DFT results

1. orthorhombic AlGa2P2As (space group #25): r2SCAN calculated largest Eg near the Fermi energy 1.635 eV, calculated E_gap (HOMO-LUMO) 1.635 eV
2. orthorhombic TaTi2Si6 (space group #21): r2SCAN electronic density of states near the Fermi level (within about 0.2 eV) 0.277 states/eV per atom
3. tetragonal Ge3C2 (space group #119), neutral germanium vacancy (site 4 of 4), 50 atoms/cell: HSE06 electronic density of states near the Fermi level (within about 0.4 eV) 0.000 states/eV per atom
4. Pt5Ni7 (space group C2/m), (001) surface, 11.0 Å film: HSE06 (remark: doubtful: the cells may be in different spin or electronic states, so their differences needn't come from the stated change) electronic density of states near the Fermi level (within about 0.2 eV) 0.303 states/eV per atom, spin polarization near the Fermi level -22.17 %, largest local spin magnetic moment μ_spin 1.222 Bohr magnetons
5. hexagonal Sn2ZnHf6(10-10) surface (space group #189), thickness t = 19.8 Å: HISS electronic density of states near the Fermi level (within about 0.2 eV) 0.617 states/eV per atom
6. tetragonal Al5FeHf (space group #123): r2SCAN electronic density of states near the Fermi level (within about 0.4 eV) 0.376 states/eV per atom
7. tetragonal AlGa3Ba(100) surface (space group #107), thickness t = 13.6 Å: N12 (remark: doubtful) electronic density of states near the Fermi level (within about 0.2 eV) 0.459 states/eV per atom
8. hexagonal Co3Si (space group #194), aluminum incorporated on the silicon sublattice, 1/6 substitution: HSE06 electronic density of states near the Fermi level (within about 0.4 eV) 0.315 states/eV per atom, spin polarization near the Fermi level -22.04 %, cell spin magnetic moment 28.83 Bohr magnetons, largest local spin magnetic moment μ_spin 1.786 Bohr magnetons
9. delafossite AlCuO2 (space group #166), tungsten incorporated on the aluminum sublattice, 1/13 substitution: r2SCAN+D3(BJ)-ATM cell spin magnetic moment 3 Bohr magnetons, largest local spin magnetic moment μ_spin 1.604 Bohr magnetons
10. cubic GaAgMgCa(110) surface (space group #216), thickness t = 7.3 Å: r2SCAN+SOC (remark: doubtful: it includes the strain energy of another functional's geometry) γ_surf 0.8 J m-2
11. CsCl-type PdMn, indium incorporated on the palladium sublattice, 1/16 substitution: r2SCAN (remark: not the ground state) electronic density of states near the Fermi level (within about 0.4 eV) 0.425 states/eV per atom, spin polarization near the Fermi level -28.65 %, cell spin magnetic moment 72.41 Bohr magnetons, largest local spin magnetic moment μ_spin 4.260 Bohr magnetons
12. orthorhombic Pd2PtHf(001) surface (space group #63), thickness t = 6.9 Å: LDA (remark: doubtful: it includes the strain energy of another functional's geometry) γ_surf 2.1 J m-2
13. Ta3WC4 (space group C2/m): r2SCAN+SOC electronic density of states near the Fermi level (within about 0.4 eV) 0.337 states/eV per atom
14. rhombohedral Zr2Ge3SiN8 (space group #160), tin incorporated on the silicon sublattice, 1/4 substitution: HSE06 calculated largest Eg near the Fermi energy 2.337 eV, calculated E_gap (HOMO-LUMO) 2.337 eV
15. Sn4Ge3Si3 (space group Cm), Pb substituting for Ge (site 1 of 3), 1 in 9: HISS (remark: doubtful: the average over energy may be far from the value at the Fermi level itself, and can even change the other way) electronic density of states near the Fermi level (within about 0.4 eV) 0.072 states/eV per atom
16. MgPt5Pd2 (space group C2/m), Ni substituting for Pd, 1 in 8: PBEsol energy of substitution 0.2 eV